Task: estimate the BEEF-vdW on rev-vdW-DF2 geometries result for an ordered monolayer of the phosphonic acid C8H19O3P (R-PO(OH)2 → RPO3H* + ½ H2, R = octyl) on clean copper (100) surface (4.51 molecules per nm², 2 per cell) (remark: this kind of calculation missed its lab check; such changes were mostly too negative).
Answer: work function shift ΔΦ on coating -0.67 eV